First-principles data

At the r²SCAN+rVV10 level, an S atom (in F3S, which has no bond to the surface; bonded to 3 F) of reacted SF6 (split into F3S (with no bond to the surface), 2 × F (on In) and F (on P)) on bare (110) face of InP (coverage 0.68 × 10¹⁴ cm⁻²) (remark: other products may be lower) shows a minimum S–F bond length of 1.53 Å, a maximum S–F bond length of 1.58 Å and a height above the topmost non-hydrogen atom of the adsorbate-free surface of 2.5 Å.